r2SCAN ΔSCF on r2SCAN+rVV10 geometries run on bare Cu(100) slab, surface Cu atom (bonded to 8 Cu, and to Si of the adsorbate; level with the adsorbate-free surface's top heavy atom) beside reacted SiH4 (split into SiH2 (on Cu) and 2 × H (on Cu)), θ = 0.99 nm⁻² (remark: its lab check passed, but had no case like this; other products may be lower) finished: BE(Cu 2p3/2) relative to the Fermi edge with single-line experimental calibration = 932.74 eV, E_B(Cu 2p3/2) − E_B(substrate Cu 2p3/2) = -0.06 eV, Cu 2p3/2 core-level shift excluding final-state screening, relative to the same line of the substrate = -0.19 eV, final-state contribution to the Cu 2p3/2 core-level shift relative to the substrate peak = 0.13 eV
r2SCAN on r2SCAN+rVV10 geometries run on clean surface of InGaZnO4 in the amorphous phase, surface Zn atom (bonded to 3 O, and to O of the adsorbate; 1.5 Å below the adsorbate-free surface's top heavy atom) beside intact adsorbed CO2, θ = 0.86 nm⁻² (remark: one small patch, and a learned potential made the glass; a bond of the surface opens) finished: ground-state QTAIM charge of Zn = 1.35 e, Bader charge on Zn in the core-hole state, including the charge of the hole = 1.94 e
B2GP-PLYP-D3(BJ)//ωB97X-D3(BJ) run on the gas-phase ion-pair formation e⁻ + Mo(cod)(CO) → Mo(cod)⁻ + CO⁺ + e⁻, cod: 1,5-cyclooctadiene (remark: not checked against measurements; a ground state's spin is unsure) finished: thermochemical threshold E_th(0 K) = 15.36 eV
B2GP-PLYP-D3(BJ)//ωB97X-D3(BJ) run on gas-phase ion-pair process e⁻ + SO2(OH) → SO2⁺ + OH⁻ + e⁻ (remark: not checked against measurements) finished: thermochemical threshold E_th(0 K) = 11.58 eV
r2SCAN+rVV10 run on Nb(110) with 7.3 F per nm² on its terrace, etch step *NbF2 + *F → NbF3(g) (the Nb is an adatom, and takes F from the terrace), 1.23 nm² cell finished: r(Nb-F) at the TS, bond formed = 2.58 angstrom, Nb-F distance at the transition state, a bond that the reaction breaks, shorter of two = 3.05 angstrom, Nb–F distance at the saddle point, longer of two bonds broken by the reaction = 3.80 angstrom, lower bound on the barrier's imaginary frequency along the reaction coordinate at the transition state = 111 cm^-1
DD-PBE0 on HSE06 geometries run on alpha-quartz SiO2 (P3221), C on O's site next to Ga on Si's site, charge -1, spin 1, about C1 symmetry, nucleus: Si with 3 O at 1.62 to 1.63 Å and 1 C at 1.77 Å, 1.77 Å from the atom with the most spin (remark: the isotropic part lacks core polarization) finished: isotropic part of the ²⁹Si hyperfine tensor = 24.8 MHz, A_dip(²⁹Si) (A∥ = A_iso + 2A_dip) = 2.20 MHz
PBE0-D3(BJ)/SMD//B3LYP-D4 run on H3O⁺-promoted hydrolysis of the B-F bond of [B(OH)F2-F]⁻ in water, dissociative reaction path, 1 M etchant, 3 added explicit waters (remark: this method missed its lab check; no saddle was found, so a constrained structure stands in for it) finished: free energy of the second transition state (formation of the B–O bond) relative to the isolated reactants at 25 °C = 68.0 kJ/mol
r2SCAN+rVV10 run on otherwise clean Si0.5Ge0.5(001)(2×1) of an unrelaxed epilayer lattice-locked to silicon, −2.0% biaxial strain, reaction Cl* + H* → HCl(g) (recombinative desorption) at neighbouring atoms of two dimers in one row (Ge-Cl and Ge-H), 2.36 nm² supercell (remark: one random arrangement of the alloy; the saddle may be that of another motion) finished: ZPE contribution to the activation energy = -0.03 eV
r2SCAN + T-matrix and Boltzmann transport run on zinc-blende boron phosphide (F-43m), Cu interstitial defect, charge state +1, free-carrier scattering neglected, defect concentration 1 × 10²⁰ cm⁻³ (remark: this method missed its lab check on dopants that give free carriers) finished: thermal conductivity (lattice part, 200 K) = 279 W/mK, thermal conductivity (lattice part, 400 K) = 145 W/mK, thermal conductivity (lattice part, 600 K) = 102 W/mK
r2SCAN+rVV10 run on C on As's site in free-standing monolayer arsenene (buckled honeycomb) (remark: such values missed their lab check) finished: (+/0) level relative to the valence band maximum = -0.05 eV, (+/0) level's depth below the conduction band minimum = 1.97 eV, CTL (+1/0) w.r.t. vacuum = -5.72 eV, (0/-) level relative to the valence band maximum = 1.73 eV, (0/-) level's depth below the conduction band minimum = 0.19 eV, CTL (0/-1) w.r.t. vacuum = -3.93 eV
DLPNO-CCSD(T)/CBS//B3LYP-D4 plus ωB97M-V/SMD solvation run on the aqueous oxidation of the Si-Si bond of SiH(SiH3)(OH)-SiH3 (a cluster model of silicon) by H2O2, 3 further explicit waters, etchant at 1 mol/L, one-step oxidation (remark: this method missed its lab check; a lower path may exist) finished: ΔG‡(25 °C, largest rise from reactants or any earlier minimum) = 106.5 kJ/mol, common logarithm of the transition-state theory (TST) rate per bond per second in 1 molar etchant at 25 °C = -5.9
rev-vdW-DF2//r2SCAN+rVV10 run on AlMe3 adsorbed on fluorinated rutile GeO2(110), with 5.6 terminal F and 5.6 bridging F per nm², coverage 0.93 per nm², reacted: split into AlCH3 (on F and O) and C2H6 (unbound), 2 Al-C bonds opened and 1 C-C bond formed (remark: not checked against measurements; electrons probably enter the slab's conduction band, so it's sensitive to the cell and method; depends on the slab's thickness; counts from the monomer, though the vapour can be largely dimers) finished: reactive adsorption energy relative to the gas-phase molecule (negative = exothermic) = -3.02 eV
PW6B95-D3(BJ)//ωB97X-D3(BJ) run on the gas-phase ligand exchange ZrF4 + Si2H6 → ZrHF3 + SiH3SiH2F (remark: not checked against measurements) finished: ΔH_r(T = 298 K) = 103.7 kJ/mol
TASK run on La-decorated O vacancy (2 adjacent Hf replaced with 2 La) in the vicinity of the a-HfO2-on-a-In2O3 interface, 1.0 Å into the a-HfO2 from interface 1 (remark: one site in one model; the same calculation in HSE06 missed its lab check) finished: ε(+2/0) − E_VBM, a-In2O3 = 0.60 eV
r2SCAN+rVV10 run on 4H-SiC(11-20):H, reaction SiHCl(g) + H* → SiH2Cl* (insertion in a surface bond) at a surface Si atom, 1.07 nm² supercell finished: zero-point correction to E_a from the adsorbed state = -0.01 eV, ΔZPE of the transition state relative to the separated reactants = 0.04 eV, ZPE correction to the adsorption energy of the unreacted adsorbed state = 0.05 eV, ΔE_ZPE of the product state, referenced to the separated reactants = 0.09 eV
ωB97X-D3(BJ) run on TS for gas-phase activation of Si2H6 by NiCl2 via oxidative addition to form Ni(SiH3)2Cl2, on the S = 0 spin surface (remark: spin-contaminated) finished: imaginary-mode wavenumber (magnitude) = 182 cm^-1, total Hirshfeld charge of the reactant 1 fragment = -0.27 e, magnitude of the net spin population on the first reactant's atoms = 0.10
PBEsol ΔSCF on r2SCAN+rVV10 geometries run on β-Si3N4(0001) termination carrying 6.0 NH2 + 6.0 NH per nm², C atom (in C8H8O2Ru; bonded to H, 2 C and Ru; C-C 1.43 to 1.51 Å, C-Ru 2.23 Å; one of 2 alike) of the adsorbed product of the step Ru(chd)(CO)3 → Ru(chd)(CO)2* + CO (chd = 1,3-cyclohexadiene), θ = 0.67 nm⁻² (remark: its lab check passed, but had no case like this; the product may have lower forms) finished: binding energy E_b of the carbon 1s level with respect to the vacuum level of the surface without adsorbates (calibrated to one measured line) = 288.12 eV
LAK on r2SCAN geometries run on amorphous InZnO_x (In/Zn = 1/3), In atom (bonded to 5 O at 2.12 to 2.25 Å), undefected host, quenched structure no. 3 (remark: such values missed their lab check, which had only other elements; a learned potential made the glass) finished: ¹¹⁵In nuclear quadrupole coupling constant (C_Q) = 89 MHz
PBEsol (partly with r2SCAN force constants) + T-matrix and Boltzmann transport run on zinc-blende InAs (F-43m), Er on In's site, neutral, 1e20 defects/cm³ (remark: the same calculation in r2SCAN missed its lab check; the host's gap nearly or wholly closes in this functional) finished: thermal conductivity (lattice part, 200 K) = 15.9 W/mK, thermal conductivity (lattice part, 400 K) = 8.69 W/mK, thermal conductivity (lattice part, 600 K) = 5.87 W/mK
ωB97M-V//r2SCAN+rVV10 run on Sn(NMe2)4 adsorbed on bare β-Ga2O3(010), molecular adsorption, coverage 0.73 nm⁻² (remark: not checked against measurements; partly dissociated, with a bond stretched by over 18%; the surface is metastable, as it has a lower form) finished: E_ads (negative for stable adsorption) = -4.84 eV
r2SCAN meta-GGA run on gallium arsenide (GaAs) (F-43m), (110) face, 18.0 Å thick slab, relaxed (1×1) surface cell, cleaved between planes 2.00 Å apart, both surfaces terminated by Ga and As, topmost As atom finished: vertical shift from the bulk lattice site (positive towards the vacuum) = 0.23 angstrom, displacement parallel to the surface from the ideal bulk site = 0.17 angstrom, Bader charge = -0.62 e, minimum As-Ga distance = 2.425 angstrom
rev-vdW-DF2//r2SCAN+rVV10 run on amorphous WO3 with 4.1 OH/nm² (model of the native oxide on W), reaction O-H* + MoF6 → O-MoF5* + HF, surface cell area 1.46 nm² (remark: not checked against measurements; one patch of a glass that a learned potential made) finished: reaction energy to the fully separated products, referenced to the separated reactants = -0.25 eV
r2SCAN+rVV10 run on zinc-blende-type AlN alloyed with Ca and Ta at cation fractions of 16.7% and 8.33%, respectively, zero pressure, one Al36Ca8Ta4N48 SQS finished: effective coordination number around Al = 3.9, mean bond length at Al sites = 1.903 angstrom, effective coordination number around Ta = 4.1, mean bond length at Ta sites = 1.962 angstrom, effective coordination number around Ca = 3.8, mean bond length at Ca sites = 2.278 angstrom
DD-PBE0 on HSE06 geometries run on monoclinic hafnia, Co interstitial defect, charge 0, spin 1/2, about C1 symmetry, nucleus: Hf with 7 O at 2.04 to 2.25 Å, 4.88 Å from the atom with the most spin finished: atomic spin population (Voronoi partitioning) = -0.007 electrons
CCSD(T)//ωB97X-D3(BJ) run on gas-phase dissociative ionization e⁻ + nOctSH → CH3CH2CH2CH2CH2CH2CH2CH2⁺ (rearranged) + SH + 2 e⁻, parent molecule: 1-octanethiol (remark: not checked against measurements) finished: thermochemical threshold E_th(0 K) = 10.00 eV
PBEsol + Landauer transport run on bcc Mo asymmetric Σ75 (3 -4 0)/(2 -11 10) GB, 52.2° misorientation, with interstitial H, stability rank 66 (of 210 sites, from the most stable down) by ML interatomic potential, 0.67 solute atoms per nm² of area (remark: the same calculation in r2SCAN missed its lab check on pure metals' clean boundaries) finished: Δγ_GB (specific resistance change from the clean GB) = 0.014 fΩ m², specific resistance = 0.920 fΩ m², mean electron reflectance with the (3 -4 0) grain as the incident side = 53.2 %, mean electron reflectance with the (2 -11 10) grain as the incident side = 52.4 %, specific Landauer conductance (per unit area) = 0.5739 ×10¹⁵ S/m²
PBE0-D3(BJ) run on gas-phase reaction TaCl(NMe2)4 → TaCl(NMe2)3 + NMe2 (remark: not checked against measurements) finished: BDE at 298 K = 279.0 kJ/mol, entropy change of the reaction at 298 K and 1 bar = 202 J/(mol K)
transition-state theory on optB88-vdW//r2SCAN+rVV10 (no better than guessing on published processes) run on clean Cu(111) vs. amorphous SiO2 with 4.1 OH/nm², initial uptake of MoCl5 after the inhibitor (dimethylamino)trimethylsilane (100 Pa; a layer with a one-molecule gap in each cell wherever it stays), partial pressure of the precursor: 10 Pa (remark: r2SCAN+rVV10 missed its lab check on sticking probabilities; first steps on ideal surfaces, not a film's selectivity; one patch of a glass that a learned potential made; the slab has a lower form; this approach missed its lab check on selectivity) finished: log10 of the uptake rate ratio of Cu(111) to SiO2 at 250 °C = 5.6
ωB97M-V//ωB97X-D3(BJ) run on SiH3O⁺(g) dissociating from its rearranged geometry to Si(O)H2⁺(g) and H(g), parent molecule: siloxy radical (remark: not checked against measurements) finished: 0 K dissociation energy = 5.58 eV
RPBE//rev-vdW-DF2 run on surface reaction CH2NH2(ads) → CH2NH(ads) + H(ads) on C49-TiSi2(021) with Si termination (lattice parameters a < c < b) (remark: not checked against measurements; the surface itself rearranges) finished: reaction energy E_rxn, non-interacting separate adsorbates = 0.24 eV
r2SCAN on r2SCAN+rVV10 geometries run on bare Ir(111) slab, surface Ir atom (bonded to H and 9 Ir, and to C of the adsorbate; level with the adsorbate-free surface's top heavy atom) beside intact adsorbed RuCp2, θ = 0.98 nm⁻² (remark: partly dissociated, with a bond stretched by over 18%; at best metastable, as a reacted form is lower) finished: ground-state QTAIM charge of Ir = 0.00 e, Bader charge on Ir in the core-hole state, including the charge of the hole = -0.15 e
r2SCAN+rVV10 run on fluorinated α-Al2O3(0001), with 15.3 F per nm², ligand transfer F* + AlCl(CH3)2 → Cl* + AlF(CH3)2, which hands Cl to a top Al atom (originally bonded to 3 O and 3 F), 1.37 nm² cell (remark: this method missed its lab check on barriers; a surface atom is also pulled from its site) finished: E(TS) − E(adsorbed state) = 1.43 eV, transition state energy with respect to the separated reactants = 1.03 eV, reverse barrier from the adsorbed products = 0.32 eV